Relaxed structures from a DFT study of Pb on Ge's site at the Lomer edge dislocation in Ge (Fd-3m)

They can include metastable forms and reference structures, such as a clean host or a free molecule. Learned potentials proposed many of the starting structures, and made any amorphous part.

The defect in the dipole's cell (Ge559Pb), relaxed in r2SCAN:
560
Lattice="19.962 -20.1924 -2.0262 19.9653 20.1924 1.9898 0 0 16.0607" pbc="T T T"
Ge 20.048 -18.036 -0.018
Ge 22.152 -16.593 -0.021
Ge 18.175 -16.544 -0.016
Ge 20.486 -12.271 -0.019
Ge 24.49 -12.283 -0.018
Ge 16.584 -12.21 -0.014
Ge 12.657 -12.084 -0.012
Ge 26.556 -10.867 -0.015
Ge 10.644 -10.761 -0.01
Ge 14.661 -10.762 -0.014
Ge 18.556 -10.793 -0.016
Ge 22.494 -10.823 -0.021
Ge 8.647 -6.773 -0.008
Ge 12.641 -6.771 -0.012
Ge 16.516 -6.608 -0.014
Ge 20.39 -6.492 -0.02
Ge 24.422 -6.454 -0.024
Ge 28.555 -6.302 -0.031
Ge 32.663 -6.302 -0.033
Ge 10.643 -5.474 -0.01
Ge 6.783 -5.265 -0.008
Ge 14.505 -5.265 -0.012
Ge 18.352 -5.057 -0.017
Ge 22.331 -5.034 -0.02
Ge 26.394 -4.956 -0.023
Ge 34.822 -4.957 -0.029
Ge 30.608 -4.754 -0.002
Ge 9.399 -1.311 -0.009
Ge 11.89 -1.312 -0.01
Ge 5.637 -0.822 -0.004
Ge 15.65 -0.821 -0.015
Ge 1.608 -0.746 -0.002
Ge 19.682 -0.746 -0.017
Ge 23.72 -0.691 -0.02
Ge 37.498 -0.69 -0.035
Ge 27.801 -0.527 -0.006
Ge 33.417 -0.526 -0.013
Ge 19.684 -19.444 1.989
Ge 22.33 -15.161 1.989
Ge 18.357 -15.126 1.991
Ge 20.394 -13.697 1.989
Ge 24.419 -13.746 1.988
Ge 16.517 -13.58 1.994
Ge 10.644 -9.426 1.997
Ge 14.661 -9.423 1.994
Ge 18.557 -9.398 1.992
Ge 22.497 -9.37 1.986
Ge 26.568 -9.346 1.981
Ge 30.608 -9.335 1.978
Ge 8.631 -8.103 1.999
Ge 12.656 -8.101 1.996
Ge 16.585 -7.978 1.993
Ge 20.486 -7.919 1.989
Ge 24.498 -7.921 1.984
Ge 28.582 -7.825 1.978
Ge 10.644 -4.174 1.998
Ge 6.871 -3.904 1.999
Ge 14.419 -3.904 1.996
Ge 18.169 -3.64 1.99
Ge 22.152 -3.6 1.987
Ge 26.265 -3.492 1.984
Ge 34.953 -3.492 1.977
Ge 30.609 -3.234 2
Ge 8.872 -2.599 1.998
Ge 12.416 -2.6 1.997
Ge 5.193 -2.22 2.003
Ge 16.096 -2.218 1.992
Ge 20.045 -2.155 1.99
Ge 24.066 -2.11 1.987
Ge 37.151 -2.109 1.972
Ge 28.232 -1.962 1.986
Ge 32.985 -1.962 1.978
Ge 8.274 1.97 2.002
Ge 13.015 1.97 1.995
Ge 4.105 2.111 2.006
Ge 17.185 2.112 1.991
Ge 21.205 2.156 1.988
Ge 25.148 2.231 1.991
Ge 36.07 2.232 1.979
Ge 28.838 2.609 1.982
Ge 32.38 2.607 1.981
Ge 10.644 3.237 1.998
Ge 6.302 3.494 2.002
Ge 14.986 3.493 1.995
Ge 19.1 3.6 1.991
Ge 23.077 3.648 1.99
Ge 26.833 3.909 1.983
Ge 34.384 3.909 1.979
Ge 30.609 4.183 1.982
Ge 8.619 7.822 2.001
Ge 12.673 7.822 1.998
Ge 16.763 7.909 1.999
Ge 20.768 7.921 1.989
Ge 24.669 7.982 1.984
Ge 28.597 8.107 1.981
Ge 10.645 9.332 1.998
Ge 14.696 9.326 2.006
Ge 18.757 9.368 1.993
Ge 22.696 9.4 1.986
Ge 26.592 9.428 1.983
Ge 24.738 13.584 1.983
Ge 16.833 13.738 1.993
Ge 20.863 13.7 1.989
Ge 22.901 15.134 1.987
Ge 18.923 15.159 1.99
Ge 20.046 -18.037 3.997
Ge 22.149 -16.596 3.994
Ge 18.175 -16.544 3.995
Ge 20.488 -12.27 3.997
Ge 24.498 -12.274 3.991
Ge 16.585 -12.209 4.001
Ge 12.658 -12.083 4.003
Ge 10.644 -10.761 4.005
Ge 14.661 -10.762 4.002
Ge 18.558 -10.792 3.999
Ge 22.497 -10.822 3.993
Ge 26.567 -10.849 3.99
Ge 8.647 -6.773 4.007
Ge 12.641 -6.771 4.003
Ge 16.517 -6.608 4.001
Ge 20.392 -6.492 3.996
Ge 24.425 -6.452 3.991
Ge 28.557 -6.307 3.988
Ge 32.66 -6.307 3.985
Ge 10.643 -5.474 4.005
Ge 6.783 -5.265 4.007
Ge 14.505 -5.265 4.003
Ge 18.353 -5.057 3.998
Ge 22.332 -5.034 3.995
Ge 26.397 -4.956 3.99
Ge 34.819 -4.956 3.984
Ge 30.608 -4.772 3.988
Ge 9.398 -1.312 4.005
Ge 11.89 -1.312 4.005
Ge 5.637 -0.823 4.011
Ge 15.651 -0.822 3.999
Ge 1.606 -0.747 4.013
Ge 19.684 -0.747 3.997
Ge 23.724 -0.692 3.994
Ge 37.495 -0.691 3.979
Ge 27.824 -0.547 3.991
Ge 33.394 -0.547 3.983
Ge 7.864 0.554 4.009
Ge 13.423 0.554 4.002
Ge 3.761 0.693 4.013
Ge 17.527 0.694 3.998
Ge 21.567 0.748 3.994
Ge 25.596 0.829 3.993
Ge 35.622 0.83 3.981
Ge 29.362 1.317 3.987
Ge 31.855 1.316 3.987
Ge 10.645 4.772 4.007
Ge 6.434 4.955 4.01
Ge 14.856 4.955 4.003
Ge 18.923 5.032 4
Ge 22.896 5.065 3.995
Ge 26.748 5.271 3.99
Ge 34.47 5.271 3.985
Ge 30.61 5.485 3.987
Ge 8.593 6.305 4.008
Ge 12.696 6.304 4.005
Ge 16.832 6.446 4.005
Ge 20.859 6.496 3.997
Ge 24.735 6.612 3.991
Ge 28.611 6.778 3.989
Ge 32.608 6.78 3.985
Ge 14.686 10.846 4.002
Ge 18.757 10.822 3.999
Ge 22.696 10.795 3.993
Ge 26.593 10.767 3.991
Ge 24.668 12.213 3.991
Ge 16.755 12.271 4.001
Ge 20.766 12.273 3.996
Ge 12.671 12.367 4.001
Ge 19.103 16.593 3.998
Ge 23.085 16.551 3.995
Ge 21.208 18.037 3.995
Ge 19.686 -19.445 6.005
Ge 22.329 -15.162 6
Ge 18.354 -15.131 6.005
Ge 20.392 -13.699 6.003
Ge 24.418 -13.746 5.995
Ge 16.516 -13.581 6.008
Ge 10.644 -9.426 6.013
Ge 14.661 -9.423 6.01
Ge 18.557 -9.398 6.007
Ge 22.497 -9.369 6.001
Ge 26.568 -9.346 5.998
Ge 30.608 -9.335 5.995
Ge 8.631 -8.103 6.015
Ge 12.656 -8.101 6.011
Ge 16.585 -7.978 6.009
Ge 20.486 -7.919 6.004
Ge 24.498 -7.92 5.999
Ge 28.582 -7.825 5.998
Ge 10.644 -4.174 6.013
Ge 6.871 -3.904 6.015
Ge 14.419 -3.904 6.011
Ge 18.169 -3.64 6.005
Ge 22.152 -3.6 6.002
Ge 26.266 -3.492 5.997
Ge 34.953 -3.492 5.99
Ge 30.61 -3.234 5.976
Ge 8.872 -2.599 6.013
Ge 12.416 -2.6 6.012
Ge 5.193 -2.22 6.018
Ge 16.096 -2.218 6.007
Ge 20.046 -2.154 6.005
Ge 24.066 -2.11 6.002
Ge 37.151 -2.109 5.987
Ge 28.232 -1.962 5.996
Ge 32.985 -1.962 5.989
Ge 8.274 1.969 6.016
Ge 13.015 1.969 6.009
Ge 4.105 2.111 6.02
Ge 17.185 2.111 6.005
Ge 21.207 2.155 6.002
Ge 25.149 2.231 5.995
Ge 36.07 2.232 5.983
Ge 28.838 2.609 5.993
Ge 32.38 2.607 5.993
Ge 10.644 3.236 6.013
Ge 6.303 3.493 6.016
Ge 14.985 3.492 6.01
Ge 19.102 3.597 6.006
Ge 23.077 3.647 6
Ge 26.833 3.909 5.996
Ge 34.384 3.909 5.992
Ge 30.61 4.182 5.992
Ge 8.62 7.826 6.014
Ge 12.672 7.826 6.012
Ge 16.755 7.918 6.009
Ge 20.767 7.922 6.004
Ge 24.668 7.983 5.999
Ge 28.597 8.108 5.997
Ge 10.645 9.335 6.013
Ge 14.684 9.343 6.01
Ge 18.755 9.37 6.007
Ge 22.695 9.401 6
Ge 26.592 9.428 5.999
Ge 24.737 13.584 5.999
Ge 16.83 13.739 6.009
Ge 20.861 13.7 6.004
Ge 22.9 15.134 6.002
Ge 18.921 15.159 6.005
Ge 20.046 -18.036 8.012
Ge 22.151 -16.593 8.009
Ge 18.171 -16.547 8.013
Ge 20.485 -12.272 8.011
Ge 24.49 -12.283 8.001
Ge 16.584 -12.211 8.016
Ge 12.657 -12.085 8.018
Ge 26.556 -10.866 7.995
Ge 10.644 -10.762 8.02
Ge 14.66 -10.763 8.016
Ge 18.556 -10.793 8.014
Ge 22.494 -10.824 8.007
Ge 8.647 -6.773 8.022
Ge 12.641 -6.771 8.018
Ge 16.516 -6.608 8.017
Ge 20.39 -6.492 8.011
Ge 24.422 -6.453 8.007
Ge 28.555 -6.302 8.006
Ge 32.663 -6.303 8.004
Ge 10.643 -5.474 8.02
Ge 6.784 -5.265 8.022
Ge 14.505 -5.265 8.018
Ge 18.352 -5.057 8.013
Ge 22.331 -5.034 8.01
Ge 26.394 -4.956 8.003
Ge 34.822 -4.957 7.996
Ge 30.608 -4.755 7.977
Ge 9.398 -1.312 8.02
Ge 11.89 -1.312 8.02
Ge 5.637 -0.823 8.026
Ge 15.651 -0.822 8.014
Ge 1.607 -0.747 8.027
Ge 19.682 -0.747 8.012
Ge 23.721 -0.691 8.009
Ge 37.497 -0.69 7.994
Ge 27.801 -0.527 7.988
Ge 33.418 -0.526 7.98
Ge 7.865 0.554 8.024
Ge 13.423 0.554 8.017
Ge 3.762 0.693 8.027
Ge 17.526 0.694 8.013
Ge 21.565 0.748 8.01
Ge 25.585 0.838 7.999
Ge 35.633 0.84 7.987
Ge 29.362 1.317 7.999
Ge 31.856 1.317 7.999
Ge 10.645 4.772 8.02
Ge 6.434 4.955 8.023
Ge 14.856 4.955 8.016
Ge 18.924 5.031 8.011
Ge 22.899 5.061 8.009
Ge 26.748 5.269 8.004
Ge 34.47 5.27 7.999
Ge 30.61 5.481 8.001
Ge 8.593 6.305 8.021
Ge 12.696 6.304 8.018
Ge 16.833 6.446 8.012
Ge 20.861 6.493 8.011
Ge 24.736 6.612 8.006
Ge 28.611 6.776 8.004
Ge 32.607 6.778 8
Ge 14.687 10.846 8.019
Ge 18.757 10.822 8.015
Ge 22.696 10.795 8.008
Ge 26.593 10.767 8.006
Ge 24.668 12.213 8.007
Ge 16.755 12.271 8.016
Ge 20.766 12.273 8.011
Ge 12.671 12.367 8.021
Ge 19.103 16.593 8.013
Ge 23.085 16.551 8.01
Ge 21.208 18.037 8.01
Ge 30.61 -3.094 9.869
Ge 19.684 -19.444 10.02
Ge 22.33 -15.16 10.017
Ge 18.354 -15.131 10.021
Ge 20.392 -13.699 10.018
Ge 24.42 -13.743 10.013
Ge 16.516 -13.581 10.024
Ge 10.644 -9.427 10.027
Ge 14.659 -9.424 10.024
Ge 18.554 -9.399 10.022
Ge 22.492 -9.372 10.015
Ge 26.55 -9.37 9.997
Ge 30.608 -9.342 10.012
Ge 8.632 -8.103 10.029
Ge 12.655 -8.102 10.026
Ge 16.583 -7.979 10.024
Ge 20.481 -7.92 10.019
Ge 24.492 -7.923 10.013
Ge 28.553 -7.862 9.992
Ge 10.644 -4.173 10.028
Ge 6.871 -3.904 10.03
Ge 14.418 -3.904 10.026
Ge 18.168 -3.64 10.02
Ge 22.15 -3.599 10.017
Ge 26.268 -3.494 10.01
Ge 34.95 -3.494 10.003
Ge 8.872 -2.598 10.028
Ge 12.416 -2.6 10.027
Ge 5.194 -2.219 10.033
Ge 16.095 -2.218 10.022
Ge 20.045 -2.154 10.02
Ge 24.067 -2.11 10.017
Ge 37.149 -2.109 10.002
Ge 28.217 -1.931 9.985
Ge 33 -1.93 9.977
Ge 8.274 1.97 10.031
Ge 13.015 1.969 10.024
Ge 4.105 2.111 10.035
Ge 17.186 2.111 10.02
Ge 21.206 2.156 10.018
Ge 25.154 2.226 10.015
Ge 36.064 2.227 10.004
Ge 28.838 2.607 10.007
Ge 32.381 2.605 10.007
Ge 10.644 3.237 10.028
Ge 6.302 3.494 10.031
Ge 14.986 3.493 10.024
Ge 19.101 3.6 10.02
Ge 23.081 3.644 10.018
Ge 26.833 3.908 10.011
Ge 34.383 3.909 10.007
Ge 30.61 4.18 10.008
Ge 8.619 7.822 10.028
Ge 12.673 7.822 10.025
Ge 16.763 7.909 10.018
Ge 20.769 7.92 10.018
Ge 24.669 7.981 10.014
Ge 28.598 8.105 10.012
Ge 10.645 9.332 10.027
Ge 14.696 9.326 10.015
Ge 18.758 9.368 10.021
Ge 22.697 9.4 10.015
Ge 26.593 9.427 10.013
Ge 24.738 13.584 10.014
Ge 16.833 13.738 10.024
Ge 20.863 13.7 10.02
Ge 22.901 15.134 10.017
Ge 18.922 15.159 10.02
Ge 20.047 -18.036 12.027
Ge 22.151 -16.593 12.024
Ge 18.171 -16.547 12.027
Ge 20.486 -12.272 12.027
Ge 24.494 -12.278 12.022
Ge 16.584 -12.211 12.031
Ge 12.657 -12.085 12.033
Ge 26.562 -10.857 12.02
Ge 10.644 -10.762 12.035
Ge 14.66 -10.763 12.032
Ge 18.556 -10.793 12.03
Ge 22.495 -10.823 12.023
Ge 8.649 -6.773 12.037
Ge 12.639 -6.772 12.034
Ge 16.51 -6.609 12.031
Ge 20.375 -6.493 12.026
Ge 24.387 -6.455 12.022
Ge 28.417 -6.412 12.018
Ge 32.802 -6.413 12.015
Ge 10.643 -5.474 12.035
Ge 6.787 -5.265 12.037
Ge 14.501 -5.264 12.033
Ge 18.342 -5.057 12.028
Ge 22.309 -5.034 12.025
Ge 26.349 -4.965 12.02
Ge 34.866 -4.965 12.014
Pb 30.609 -4.757 12.021
Ge 9.398 -1.311 12.036
Ge 11.89 -1.311 12.035
Ge 5.637 -0.823 12.041
Ge 15.652 -0.821 12.03
Ge 1.605 -0.747 12.043
Ge 19.684 -0.746 12.028
Ge 23.726 -0.693 12.025
Ge 37.493 -0.691 12.01
Ge 27.829 -0.542 12.021
Ge 33.39 -0.542 12.013
Ge 7.864 0.554 12.039
Ge 13.423 0.555 12.032
Ge 3.761 0.693 12.043
Ge 17.527 0.695 12.028
Ge 21.568 0.748 12.025
Ge 25.598 0.828 12.023
Ge 35.621 0.829 12.011
Ge 29.363 1.322 12.017
Ge 31.854 1.321 12.017
Ge 10.645 4.773 12.035
Ge 6.434 4.955 12.039
Ge 14.857 4.955 12.032
Ge 18.923 5.033 12.028
Ge 22.9 5.061 12.025
Ge 26.748 5.268 12.02
Ge 34.47 5.268 12.015
Ge 30.61 5.479 12.017
Ge 8.592 6.304 12.036
Ge 12.697 6.304 12.033
Ge 16.831 6.448 12.03
Ge 20.861 6.493 12.027
Ge 24.736 6.611 12.021
Ge 28.612 6.775 12.019
Ge 32.606 6.777 12.015
Ge 14.705 10.822 12.018
Ge 18.762 10.82 12.028
Ge 22.699 10.794 12.023
Ge 26.594 10.766 12.021
Ge 24.671 12.213 12.021
Ge 12.7 12.329 12.015
Ge 16.761 12.269 12.03
Ge 20.771 12.272 12.026
Ge 19.105 16.594 12.028
Ge 23.086 16.552 12.025
Ge 21.209 18.038 12.025
Ge 19.687 -19.444 14.035
Ge 22.331 -15.16 14.033
Ge 18.354 -15.13 14.036
Ge 20.392 -13.698 14.034
Ge 24.42 -13.743 14.03
Ge 16.516 -13.58 14.039
Ge 10.644 -9.426 14.043
Ge 14.66 -9.424 14.039
Ge 18.554 -9.399 14.038
Ge 22.492 -9.371 14.032
Ge 26.549 -9.371 14.044
Ge 30.608 -9.342 14.022
Ge 8.632 -8.103 14.045
Ge 12.655 -8.102 14.041
Ge 16.583 -7.979 14.039
Ge 20.481 -7.92 14.035
Ge 24.492 -7.923 14.031
Ge 28.552 -7.863 14.044
Ge 10.644 -4.173 14.043
Ge 6.871 -3.904 14.045
Ge 14.418 -3.904 14.041
Ge 18.168 -3.64 14.036
Ge 22.15 -3.599 14.033
Ge 26.267 -3.494 14.031
Ge 34.951 -3.495 14.025
Ge 8.872 -2.598 14.044
Ge 12.416 -2.6 14.043
Ge 5.194 -2.219 14.049
Ge 16.095 -2.218 14.038
Ge 20.044 -2.153 14.036
Ge 24.067 -2.11 14.033
Ge 37.15 -2.109 14.017
Ge 33.001 -1.93 14.049
Ge 8.274 1.97 14.047
Ge 13.015 1.97 14.04
Ge 17.185 2.112 14.036
Ge 21.206 2.156 14.033
Ge 25.154 2.226 14.031
Ge 36.064 2.227 14.02
Ge 28.838 2.606 14.028
Ge 32.381 2.604 14.027
Ge 10.644 3.238 14.043
Ge 6.302 3.494 14.047
Ge 14.986 3.493 14.04
Ge 19.101 3.6 14.036
Ge 23.081 3.645 14.033
Ge 26.833 3.908 14.028
Ge 34.383 3.908 14.024
Ge 30.61 4.18 14.026
Ge 8.617 7.822 14.045
Ge 12.674 7.821 14.042
Ge 16.759 7.914 14.039
Ge 20.768 7.92 14.034
Ge 24.669 7.981 14.029
Ge 28.598 8.105 14.027
Ge 10.645 9.326 14.043
Ge 14.69 9.336 14.041
Ge 18.757 9.369 14.037
Ge 22.697 9.4 14.031
Ge 26.593 9.427 14.028
Ge 24.744 13.583 14.029
Ge 16.868 13.737 14.039
Ge 20.878 13.699 14.035
Ge 22.91 15.134 14.032
Ge 18.944 15.159 14.036
Ge 28.216 -1.93 14.057
Ge 4.105 2.111 14.051
Ge 30.61 -3.09 14.169
Ge 13.423 0.555 16.047
Ge 17.526 0.695 16.044
Ge 21.565 0.749 16.041
Ge 25.585 0.838 16.047
Ge 35.634 0.84 16.035
Ge 29.361 1.318 16.036
Ge 31.856 1.318 16.036
Ge 14.857 4.955 16.048
Ge 18.923 5.033 16.043
Ge 22.899 5.061 16.04
Ge 26.748 5.269 16.036
Ge 34.47 5.269 16.031
Ge 30.61 5.481 16.034
Ge 16.831 6.449 16.047
Ge 20.861 6.494 16.042
Ge 24.736 6.612 16.037
Ge 28.611 6.776 16.035
Ge 32.607 6.778 16.031
Ge 18.762 10.82 16.046
Ge 22.699 10.794 16.039
Ge 26.594 10.767 16.036
Ge 24.67 12.213 16.037
Ge 16.761 12.269 16.048
Ge 20.771 12.272 16.041
Ge 19.105 16.594 16.044
Ge 23.086 16.552 16.041
Ge 21.209 18.038 16.041
Ge 7.865 0.555 16.055
Ge 3.762 0.693 16.058
Ge 10.645 4.773 16.052
Ge 6.434 4.955 16.055
Ge 8.592 6.304 16.053
Ge 12.697 6.304 16.05
Ge 14.704 10.821 16.064
Ge 12.701 12.33 16.068
